{"formula": "C2SiGe5", "sg": "Pm, no. 6", "xc": "r2SCAN", "density of states within about 0.4 eV of the Fermi level [states/eV per atom]": 0.048, "energy of mixing from CSi3 and CGe3 in the Pmmn structure [meV/atom]": 2.084}
{"formula": "ZrTi4Mn", "sg": "C2/m, no. 12", "case": "Ta_Zr center, x_Ta = 25%", "xc": "HISS", "density of states within about 0.4 eV of the Fermi level [states/eV per atom]": 0.494}
{"formula": "YNiP", "sg": "P6_3/mmc, no. 194", "case": "Fe_Ni center, 1 out of 12", "xc": "r2SCAN", "density of states within about 0.4 eV of the Fermi level [states/eV per atom]": 0.476, "spin polarisation near the Fermi level [%]": -8.91, "net spin moment of the cell [μB]": 1.825, "largest spin moment on one atom [μB]": 2.380}
{"formula": "SrPt3Ga4", "sg": "P4/mmm", "case": "Ni substituting for Pt (5-fold site), 16.7% Ni", "xc": "BEEF-vdW", "density of states within about 0.4 eV of the Fermi level [states/eV per atom]": 0.484}
{"formula": "AuCu4Mg2Zn2", "sg": "Imm2, no. 44", "xc": "r2SCAN", "density of states within about 0.4 eV of the Fermi level [states/eV per atom]": 0.274, "energy of mixing from AuCu4Zn4 and AuCu4Mg4 in the I4/mmm structure [meV/atom]": -13.61}
{"formula": "Rb2PdAgF6", "sg": "I4/mmm", "case": "Ca substituting for Rb, 1 in 6", "xc": "vdW-DF", "density of states within about 0.4 eV of the Fermi level [states/eV per atom]": 0.327}
{"formula": "RuPt4NiSi4", "sg": "Pm, no. 6", "xc": "r2SCAN", "density of states within about 0.4 eV of the Fermi level [states/eV per atom]": 0.402}
{"formula": "Ca5In2", "sg": "C2/c", "case": "neutral In interstitial, 28-atom cell", "xc": "r2SCAN", "density of states within about 0.4 eV of the Fermi level [states/eV per atom]": 0.455}